DFT results

| crystal | symmetry | system | functional | remark | suppression of the phonon thermal conductivity at 300 K [%] | increase in thermal resistivity at 300 K [m K/kW] |
|---|---|---|---|---|---|---|
| 4H-SiC | No. 186 | Sr_Si center, 4H structure, k site of the Si sublattice, defect charge -2, 1e20 defects per cm³, phonon-carrier scattering excluded, isotropic average | HSE06 (partly with r2SCAN force constants) + T-matrix and Boltzmann transport | the same calculation in r2SCAN missed its lab check on dopants that give free carriers; the defect's scattering is probably a little low; may not be converged in the phonon mesh; from a small supercell, whose images affect the defect strongly | 69 | 4.7 |